First-principles data

| compound | symmetry | method | remark | electron-phonon resistivity at 300 K [μΩ·cm] |
|---|---|---|---|---|
| TiMo2 | Cmcm | r2SCAN | - | 15.0 |
| TaPtCu | P-6m2 | PBEsol | doubtful | 20.5 |
| Ca2CuZn6 | P-3m1 | PBEsol | - | 23.6 |
| Zr3Ag2PdAl3 | P-62m | r2SCAN | - | 51.5 |